Computed values

rhombohedral KNbO3 in R3m; PBEsol; static dielectric constant 43.7; vs measured: KNbO3 (Amm2): static permittivity 700 (293 K, approximate value)
rhombohedral AlLaO3, sheared by +2.25% between the [1-100] and [11-20] axes; PBEsol; static dielectric constant 26.3; vs measured: unstrained AlLaO3 (rhombohedral, R-3c): static permittivity 23.7 (polycrystal, orientational average, capacitance)
ordered Mg0.25Cd0.75S in I-42m; PBEsol; static dielectric constant 8.8
ZrMgBaSe4 in P4/nbm, (001) in-plane biaxial strain of +0.8%; r2SCAN; static dielectric constant 7.9
Pt2Ti2GeC in R3m; r2SCAN (remark: doubtful); static dielectric constant 23.4
orthorhombic AlAgO2, uniaxial strain ∥ [001]: +4.5%, transverse dimensions constant; r2SCAN; static dielectric constant 10.9
Y2Se2Te in Immm; PBEsol; static dielectric constant 16.6
CaNa2Cl4 in C2/m; r2SCAN+D3(BJ); static dielectric constant 5.4
OsSrRb2O6 in Fm-3m; PBEsol (remark: doubtful); static dielectric constant 15.8
NaLiSrSiO4 in I-4, -3% biaxial strain in the (001) plane, other dimensions held; PBEsol; static dielectric constant 8.6
Sr3La3P3Te2Se in Cm; PBEsol (remark: doubtful); static dielectric constant 19.9
CaNbSbO6 in Cm; PBEsol; static dielectric constant 13.8